compound; space group; case; method; volume per atom [Å³ per atom]
YPd₂Al; #194; 6 GPa; HSE12; 17.8
SnGe₄Se₄Te; #160; -; PBEsol; 23.6
YSc₂Rh₃; #123; -; r2SCAN; 17.6
NaH₂I; #11; -; rVV10; 23.3
CaAu₃Al₂; #191; -; HSE06; 19.6
Ba₂ZnCdSn₂; #12; -; r2SCAN; 33.1
ScCu₂Au₂Sn; #44; -; PET-MAD-S 1.6 (machine-learned potential); 17.1
CuZrP2; P4/nmm; -; r2SCAN; 15.1